DFT results

crystal & symmetry & case & functional & nearest-neighbor P-Zn distance (charge state 0) [angstrom] & distance of the P atom from the lattice site, charge 0 [angstrom] & nearest-neighbor P-Zn distance (charge state -1) [angstrom] & distance of the P atom from the lattice site, charge -1 [angstrom] \\
\hline
ordered ZnSe0.25S0.75 & No. 215 & P-on-S substitution, an ordered alloy & DD-RSH-CAM & 2.34 & 0.09 & 2.29 & 0.01 \\